C6H13N15O5 (P-1, no. 2); r2SCAN+rVV10; electron density of states mass 13 m_e; effective density of conduction states at 300 K 1.2e+21 per cm³; distance to the next conduction band 0.01 eV; hole mass 21 m_e; hole density of states mass 11 m_e; effective density of valence states at 300 K 9.3e+20 per cm³
Sr2(OH)2BrCl (P3m1, no. 156); DFT-r2SCAN; electron density of states mass 0.40 m_e; effective density of conduction states at 300 K 6.3e+18 per cm³; distance to the next conduction band 0.98 eV; hole mass 3.1 m_e; hole density of states mass 6.0 m_e; effective density of valence states at 300 K 3.7e+20 per cm³